First-principles data

CH4 adsorbed on Si-terminated C54-TiSi2(111) precovered with 10.3 CH3 per nm², 1.36 nm² cell
functional: rev-vdW-DF2
remark: the surface itself rearranges; the layer rearranges into a lower form than its reference; the layer has a lower arrangement that the search missed; may include a further rebuilding of the surface
C-H bond length within the adsorbate: 1.10 Å

Ru(cyclo[CH2CHCHCHCHCH])(C6H6) adsorbed on Al/Ru-terminated RuAl(110)
functional: rev-vdW-DF2
remark: an adsorbate's ring lies on the surface, and has nearly left its metal
C-H bond length within the adsorbate: 1.14 Å
longest C-C bond length within the adsorbate: 1.54 Å